Simulation summary

| compound | symmetry | system | method | remark | result |
|---|---|---|---|---|---|
| ZnSe | - | C migration by the interstitial mechanism, zinc-blende, charge 0, unpaired electrons: 2 | RPA+ on HSE06's orbitals | If the spin changes on the way, to 0 unpaired electrons, the barrier in r2SCAN could be as low as 0.99 eV; If the spin changes on the way, to 0 unpaired electrons, the barrier in HSE06 could be as low as 0.88 eV; In r2SCAN, in the smaller cell, this record's own spin lies at only 0.86 eV at the highest saddle of the path with 0 unpaired electrons; this method missed its lab check | migration barrier (in all three dimensions) 1.32 eV |
| Ba₄Ir₃O₁₂Ta | R3̄m, #166 | (011̄2) surface, top layer Ba, then O, from the bulk band edges | r2SCAN | - | ionization potential 2.89 eV |
| cubic diamond (carbon) | - | sulfur on a lattice site paired with sulfur on a lattice site | HSE06 | - | binding energy (positive if they attract) (Fermi level at mid-gap) 0.21 eV; binding energy (positive if they attract) (Fermi level at the conduction band's bottom) 3.12 eV; binding energy (positive if they attract) (between neutral defects) 1.64 eV |
| calcium dioxide | C2/c, #15 | sulfur on the oxygen site | r2SCAN with HSE06 band edges | further charges may be stable | unpaired electrons (charge +1) 1; unpaired electrons (charge 0) 0.00 |
| FO₄Sb₃ | P2₁/c, #14 | missing fluorine atom | HSE06 | further charges may be stable | transition level above valence band (+1/-1) 2.78 eV; transition level below conduction band (+1/-1) 1.21 eV |
| CCa₂Fe₂Ge₂ | C2/m, #12 | (1 0 0) surface, top layer half a layer of C, then Ca | r2SCAN | - | surface energy 1.48 J/m2 |
| AgPO3 | P21/c | (10-1) surface, ending in O over Ag, PO2, O and P | r2SCAN | - | filled surface states above valence top 0.15 eV; tensile surface stress averaged over directions 0.2 N/m |
| L-LiO₈Ta₃ | - | neutral missing tantalum atom, site 4e at 0.25 0.74 0.42, Ta-rich | r2SCAN | - | formation energy 14.42 eV |
| GdHO₅S | P2₁/c, #14 | (0 0 1) surface, top layer O, then H, 2 O and S, from the bulk band edges | r2SCAN | - | ionization potential 8.32 eV |
| Cd₄SSe₂Te | I4̄2m, #121 | (1 1 0) surface, top layer Cd, then 2 Se, from the bulk band edges | r2SCAN+rVV10 | - | ionization potential 5.87 eV |
| kosmochlor (CrNaO₆Si₂) | - | (1 1 1̄) surface, top layer NaO, then SiO | r2SCAN+U | - | outer atoms move out from slab middle (O) -0.04 Å; outer atoms move out from slab middle (Na) 0.15 Å |
| CaTi2O4 | Cmcm | (100) surface, ending in CaTi2O4 over CaTi2O4 | r2SCAN+U | - | outer atoms move out from slab middle (Ti) -0.21 Å; outer atoms move out from slab middle (Ca) 0.02 Å |